Calculated properties

| crystal | system | functional | remark | result |
|---|---|---|---|---|
| α-cristobalite SiO2(101) with 4.9 × 10¹⁴ NH2 cm⁻² | etch step (*O)3SiF + HF(g) → (*O)2SiF2 + *OH (HF breaking the Si-O back bond, with a neighbouring group of the surface as the proton's relay), 1.63 nm² supercell | rev-vdW-DF2//r2SCAN+rVV10 | not checked against measurements; the surface is metastable, as it has a lower form | adsorption energy before reaction (negative if bound) -0.64 eV; reaction energy (from the separated reactants to the product) -0.27 eV; reaction energy (from the separated reactants to the product, at the best site found) -0.42 eV |
| 3C-SiC(001)-2×1:H | reaction SiH2Cl2(g) + H* → SiH2Cl* + HCl(g) (exchange with a surface group; the two bonds swap partners) at a surface Si atom, surface cell area 1.52 nm² | rev-vdW-DF2//r2SCAN+rVV10 | not checked against measurements | adsorption energy before reaction (negative if bound) -0.29 eV; reaction energy (from the separated reactants to the separated products) 0.76 eV; reaction energy (from the separated reactants to the adsorbed products, before desorption) 0.69 eV; desorption energy of the gaseous product 0.07 eV |
| fluorinated wurtzite ZnO (10-10) surface with an F coverage of 11.9 nm⁻² | ligand transfer F* + TiBr4 → Br* + TiFBr3, which hands Br to a top Zn atom (originally bonded to 4 F and 1 O), surface unit cell of 1.34 nm² | r2SCAN+rVV10 | not checked against measurements; a ligand has nearly transferred in the adsorbed state; the surface is metastable, as it has a lower form | adsorption energy before reaction (negative if bound) -1.86 eV |
| Ge(110), with one H on each top Ge atom | etch step (*Ge)(*GeH)2Ge• + CH3F(g) → (*Ge)(*GeH)2GeF + CH3(g) (the dangling bond taking F from CH3F), 1.36 nm² cell | HSE06-D3(BJ)//r2SCAN+rVV10 | not checked against measurements | adsorption energy before reaction (negative if bound) -0.17 eV; reaction energy (from the separated reactants to the separated products) 0.09 eV; reaction energy (from the separated reactants to the adsorbed products, before desorption) -0.05 eV; desorption energy of the gaseous product 0.14 eV |
| adsorbate-free Ta(110) | reaction Hf(NMe2)4 → Hf(NMe2)3* + NMe2* (dissociative adsorption), surface cell area 1.23 nm² | RPBE//r2SCAN+rVV10 | not checked against measurements | adsorption energy before reaction (negative if bound) -0.09 eV; reaction energy (from the separated reactants to the product) 0.53 eV; reaction energy (from the separated reactants to the product, at the best site found) -0.43 eV |
| clean AlN(11-20) | reaction AsH3(g) → AsH2* + H* (dissociative adsorption; AsH2 goes to the Al atom and H to the N atom) at two bonded surface atoms (bare Al and bare N), 1.07 nm² cell | r2SCAN+rVV10 | not checked against measurements | adsorption energy before reaction (negative if bound) -0.90 eV; reaction energy (from the separated reactants to the product) -1.50 eV |
| clean Y2O3(111), bixbyite (D5_3) structure | ligand transfer O* + CF4 → O-CF3* + F*, which hands F to a top Y atom (originally bonded to 5 O), surface unit cell of 1.94 nm² | RPBE//r2SCAN+rVV10 | not checked against measurements | adsorption energy before reaction (negative if bound) 0.18 eV |
| bare (010) surface of α-MoO3 | ligand transfer O* + WOF4 → O-WOF3* + F*, which hands F to a top Mo atom (originally bonded to 6 O), surface unit cell of 1.29 nm² | HSE06-D3(BJ)//r2SCAN+rVV10 | not checked against measurements; the slab may be too thin | adsorption energy before reaction (negative if bound) -0.63 eV; reaction energy (from the separated reactants to the product) 0.45 eV; reaction energy (from the separated reactants to the product, at the best site found) 0.21 eV |
| hydroxylated rutile SnO2(110), with 4.7 terminal OH and 4.7 bridging OH per nm² | etch step *Sn + *OH + HBr(g) → *Sn-Br + H2O(g) (HBr turning OH into H2O), 1.29 nm² supercell | RPBE//r2SCAN+rVV10 | not checked against measurements; sensitive to the slab's thickness | adsorption energy before reaction (negative if bound) 0.05 eV; reaction energy (from the separated reactants to the separated products) -0.37 eV; reaction energy (from the separated reactants to the adsorbed products, before desorption) -0.36 eV; desorption energy of the gaseous product -0.01 eV |
| bare α-Al2O3(0001) | reaction Ti(OiPr)4 → Ti(OiPr)3* + OiPr* (dissociative adsorption), 1.37 nm² surface cell | HSE06-D3(BJ)//r2SCAN+rVV10 | not checked against measurements | adsorption energy before reaction (negative if bound) -5.64 eV; reaction energy (from the separated reactants to the product) -5.95 eV; reaction energy (from the separated reactants to the product, at the best site found) -6.06 eV |
| β-Si3N4(0001) functionalized with 6.0 NH2 and 6.0 NH per square nanometer | reaction N-Si(SiCl3)(NH2)2* + NH3 → N-Si(NH2)3* + SiHCl3 (co-reactant's ligand exchange; following N-H* + Si2Cl6 → N-Si(SiCl3)Cl2* + HCl and then N-Si(SiCl3)Cl2* + NH3 → N-Si(SiCl3)Cl(NH2)* + HCl and then N-Si(SiCl3)Cl(NH2)* + NH3 → N-Si(SiCl3)(NH2)2* + HCl; the grafted Si is bonded to one NH of the surface; SiCl3 = trichlorosilyl), 1.50 nm² surface cell | r2SCAN+rVV10 | not checked against measurements | adsorption energy before reaction (negative if bound) -0.43 eV; reaction energy (from the separated reactants to the separated products) -0.35 eV; reaction energy (from the separated reactants to the adsorbed products, before desorption) -0.97 eV; desorption energy of the gaseous product 0.62 eV |
| hydroxylated m-ZrO2(001) with 7.5 bridging OH per nm² | reaction O-H* + InMe3 → O-InMe2* + CH4 (first ligand exchange), 1.07 nm² surface cell | rev-vdW-DF2//r2SCAN+rVV10 | not checked against measurements | adsorption energy before reaction (negative if bound) -0.92 eV; reaction energy (from the separated reactants to the separated products) -1.91 eV; reaction energy (from the separated reactants to the separated products, at the best site found) -1.90 eV; reaction energy (from the separated reactants to the adsorbed products, before desorption) -2.12 eV; desorption energy of the gaseous product 0.21 eV |
| Si(001)-2×1 with H termination | reaction Si(SiH3)4(g) + H* → Si(SiH3)3* + SiH4(g) (exchange with a surface group; the two bonds swap partners) at a surface Si atom, 2.36 nm² surface cell | HSE06-D3(BJ)//r2SCAN+rVV10 with a CCSD(T) cluster correction | not checked against measurements | adsorption energy before reaction (negative if bound) -0.71 eV; reaction energy (from the separated reactants to the separated products) -0.81 eV; reaction energy (from the separated reactants to the adsorbed products, before desorption) -0.84 eV; desorption energy of the gaseous product 0.03 eV |
| Si0.5Ge0.5(100)-(2×1) surface, each dimer atom capped by one F | etch step (*Ge)2(*SiF)GeF + HF(g) → (*Ge)2GeF2 + *SiHF (HF breaking the Ge-Si dimer bond), surface unit cell of 1.22 nm² | rev-vdW-DF2//r2SCAN+rVV10 | not checked against measurements; one random arrangement of the alloy | adsorption energy before reaction (negative if bound) -0.49 eV |
| bare (110) face of InP | reaction In(CH3)3(g) → In(CH3)2* + CH3* (dissociative adsorption; In(CH3)2 goes to the P atom and CH3 to the In atom) at two bonded surface atoms (bare In and bare P), 1.47 nm² surface cell | r2SCAN+rVV10 | not checked against measurements | adsorption energy before reaction (negative if bound) -1.41 eV |
| glassy HfF4 | ligand transfer F* + Si(CH3)3(NMe2) → NMe2* + SiF(CH3)3, which hands NMe2 to a top Hf atom (originally bonded to 6 F), surface unit cell of 1.39 nm² | rev-vdW-DF2//r2SCAN+rVV10 | not checked against measurements; one site of one small amorphous model | adsorption energy before reaction (negative if bound) -1.38 eV; reaction energy (from the separated reactants to the separated products) -0.19 eV; reaction energy (from the separated reactants to the adsorbed products, before desorption) -0.79 eV; desorption energy of the gaseous product 0.60 eV |
| (100) surface of β-ZrF4 with one ZrF4 unit added | ligand transfer F* + BCl3 → Cl* + BFCl2, which hands Cl to the added Zr atom (originally bonded to 6 F), surface unit cell of 1.54 nm² | RPBE//r2SCAN+rVV10 | not checked against measurements | adsorption energy before reaction (negative if bound) 0.25 eV; reaction energy (from the separated reactants to the separated products) -0.17 eV; reaction energy (from the separated reactants to the adsorbed products, before desorption) 0.16 eV; desorption energy of the gaseous product -0.33 eV |
| (10-14) surface of MgCl2 | ligand transfer Cl* + Hdmae → dmae* + HCl (dmae = 2-dimethylaminoethoxide), which hands dmae to a top Mg atom (originally bonded to 5 Cl), surface unit cell of 1.56 nm² | ωB97M-V//r2SCAN+rVV10 | not checked against measurements | adsorption energy before reaction (negative if bound) -1.62 eV; reaction energy (from the separated reactants to the adsorbed products, before desorption) -0.77 eV; reaction energy (from the separated reactants to the separated products, in the surface's lowest form found) -0.78 eV |
| clean InAs(111)B(2×2) slab | reaction GaCl3(g) → GaCl2* + Cl* (dissociative adsorption) at two atoms of one trimer (bare As and bare As), surface cell area 1.92 nm² | rev-vdW-DF2//r2SCAN+rVV10 | not checked against measurements | adsorption energy before reaction (negative if bound) -0.90 eV; reaction energy (from the separated reactants to the product) -0.43 eV |
| β-phase Ga2O3(010) surface after hydroxylation, with areal densities of 5.8 nm⁻² for terminal OH and 5.8 nm⁻² for bridging OH | reaction O-Sn(tBu)(NMe2)2* + H2O → O-Sn(tBu)(NMe2)(OH)* + HNMe2 (co-reactant's ligand exchange; following O-H* + Sn(tBu)(NMe2)3 → O-Sn(tBu)(NMe2)2* + HNMe2; the grafted Sn is bonded to one O and one OH of the surface), surface cell area 1.37 nm² | HSE06-D3(BJ)//r2SCAN+rVV10 | not checked against measurements | adsorption energy before reaction (negative if bound) -0.73 eV; reaction energy (from the separated reactants to the separated products) 0.20 eV; reaction energy (from the separated reactants to the separated products, at the best site found) -0.53 eV; reaction energy (from the separated reactants to the adsorbed products, before desorption) -0.09 eV; desorption energy of the gaseous product 0.29 eV |
| fluorinated anatase TiO2 (001) surface bearing 4.7 terminal F/nm² | etch step HF(g) → F (on 1 Ti) + H (on 1 O), with the surface's Ti-F formed (HF splitting its H-F bond, starting over Ti and O), surface unit cell of 1.28 nm² | r2SCAN+rVV10 | not checked against measurements | adsorption energy before reaction (negative if bound) -0.36 eV; reaction energy (from the separated reactants to the product) -0.92 eV |
| bare Cu(111) | reaction AlCl3 → AlCl2* + Cl* (dissociative adsorption), 0.88 nm² cell | rev-vdW-DF2//r2SCAN+rVV10 | not checked against measurements | adsorption energy before reaction (negative if bound) -1.23 eV; reaction energy (from the separated reactants to the product) -1.10 eV |
| InSb(110) clean surface | reaction SiH4(g) → SiH3* + H* (dissociative adsorption; SiH3 goes to the Sb atom and H to the In atom) at two bonded surface atoms (bare In and bare Sb), surface cell area 1.80 nm² | ωB97M-V//r2SCAN+rVV10 | not checked against measurements | adsorption energy before reaction (negative if bound) -0.35 eV; reaction energy (from the separated reactants to the product) 0.73 eV; reaction energy (from the separated reactants to the product, at the best site found) -0.28 eV |
| α-AlF3 (01-12) surface with one additional AlF3 unit on it | ligand transfer F* + SnCl4 → Cl* + SnFCl3, which hands Cl to the added Al atom (originally bonded to 5 F), surface unit cell of 1.92 nm² | rev-vdW-DF2//r2SCAN+rVV10 | not checked against measurements | adsorption energy before reaction (negative if bound) -1.12 eV; reaction energy (from the separated reactants to the separated products) 0.65 eV; reaction energy (from the separated reactants to the adsorbed products, before desorption) -0.98 eV; desorption energy of the gaseous product 1.63 eV |
| amorphous Ta2O5 surface bearing 4.7 OH per square nanometer | etch step *Ta + *OH + HF(g) → *Ta-F + H2O(g) (HF turning OH into H2O), one Ta whose initial Ta–O distances are 1.90, 1.90, 1.90, 2.04, 2.09, 2.10 Å, in a 1.27 nm² cell | rev-vdW-DF2//r2SCAN+rVV10 | not checked against measurements; one patch of a glass that a learned potential made; other bonds change too; the surface is metastable, as it has a lower form | adsorption energy before reaction (negative if bound) -1.01 eV |
| AlSb(110) clean surface | reaction PH3(g) → PH2* + H* (dissociative adsorption; PH2 goes to the Al atom and H to the Sb atom) at two bonded surface atoms (bare Al and bare Sb), surface cell area 1.61 nm² | ωB97M-V//r2SCAN+rVV10 | not checked against measurements | adsorption energy before reaction (negative if bound) -0.96 eV; reaction energy (from the separated reactants to the product) -0.20 eV; reaction energy (from the separated reactants to the product, at the best site found) -0.57 eV |
| diamond (111) (H-terminated apart from the reacting site) | reaction PH3(g) → PH2* + H* (dissociative adsorption) at two neighbouring top atoms (bare C and bare C), surface cell area 0.88 nm² | r2SCAN+rVV10 | not checked against measurements; a structure isn't fully relaxed; its electronic state is in doubt | adsorption energy before reaction (negative if bound) -0.27 eV; reaction energy (from the separated reactants to the product) -3.27 eV |
| 2×1-reconstructed clean Ge(001) | reaction Si3H8(g) → SiH(SiH3)2* + H* (dissociative adsorption; SiH(SiH3)2 goes to the Sn atom and H to the Ge atom) at the two atoms of one dimer (bare Ge and bare Sn), surface cell area 2.56 nm² | RPBE//r2SCAN+rVV10 | not checked against measurements | adsorption energy before reaction (negative if bound) 0.27 eV; reaction energy (from the separated reactants to the product, at the best site found) -0.40 eV |
| hydroxylated (0001) slab of hexagonal La2O3 bearing 10.0 OH per square nanometer of surface | reaction O-AlMe2* + H2O → O-AlMe(OH)* + CH4 (co-reactant's ligand exchange; following O-H* + AlMe3 → O-AlMe2* + CH4; the grafted Al is bonded to one O and one OH of the surface), surface cell area 1.20 nm² | HSE06-D3(BJ)//r2SCAN+rVV10 | not checked against measurements | adsorption energy before reaction (negative if bound) -1.03 eV; reaction energy (from the separated reactants to the separated products) -1.54 eV; reaction energy (from the separated reactants to the separated products, at the best site found) -1.82 eV; reaction energy (from the separated reactants to the adsorbed products, before desorption) -1.74 eV; desorption energy of the gaseous product 0.20 eV |
| H/InN(000-1) | reaction Al(CH3)3(g) + H* → Al(CH3)2* + CH4(g) (exchange with a surface group; the molecule's C atom bonds to the surface group's H atom, and the rest of the molecule stays on the surface) at a surface N atom, three-quarters of the surface atoms H-terminated, A = 1.30 nm² per cell | RPBE//r2SCAN+rVV10 | not checked against measurements | adsorption energy before reaction (negative if bound) -1.07 eV; reaction energy (from the separated reactants to the separated products) -0.58 eV; reaction energy (from the separated reactants to the adsorbed products, before desorption) -0.48 eV; desorption energy of the gaseous product -0.10 eV |
| (110) ZnF2 with one additional ZnF2 unit | ligand transfer F* + Hhfac → hfac* + HF, which hands hfac to the added Zn atom (originally bonded to 5 F), surface unit cell of 1.65 nm² | rev-vdW-DF2//r2SCAN+rVV10 | not checked against measurements | adsorption energy before reaction (negative if bound) -1.19 eV; reaction energy (from the separated reactants to the separated products) -0.73 eV; reaction energy (from the separated reactants to the adsorbed products, before desorption) -1.08 eV; desorption energy of the gaseous product 0.35 eV |
| bare GaN(10-10) | etch step PF3(g) → F (on 1 Ga) + PF2 (on 1 Ga and 1 N), with the surface's Ga-N formed, and Ga-N parted (PF3 breaking its P-F bond), 0.99 nm² cell | HSE06-D3(BJ)//r2SCAN+rVV10 | not checked against measurements; the adsorbed state is a chemically bound adduct; the path starts from an adduct | adsorption energy before reaction (negative if bound) -0.74 eV |